At the MACE-MPA-0 (machine-learned potential) level, Ge2N2O (No. 36) shows a shear modulus (VRH average) of 50.53 GPa and a Hill Young's modulus E_H of 125.6 GPa.

At the PBEsol level, ordered Ba0.75Sr0.25Si2 (No. 65) ((001) in-plane biaxial strain of -0.8%) shows a N(E) within ~0.4 eV of E_F of 0.519 states/eV per atom, a strain energy of 1.189 meV/atom and an avg. in-plane stress (+ = tension) of -0.815 GPa.

At the PBEsol level, SnGeSb4S8 (No. 8) (same cell size and shape as SnGeSb4Se8) shows a calculated minimum direct band gap of 0.373 eV.

According to PBE, MnZnTe2 (P-3m1) has a N(E) within ~0.2 eV of E_F of 0.553 states/eV per atom, a Fermi velocity averaged over the Fermi surface of 4.074 10⁵ m/s, a near-E_F spin polarization of 0.33 % and a largest local magnetic moment (spin contribution) of 3.973 μB.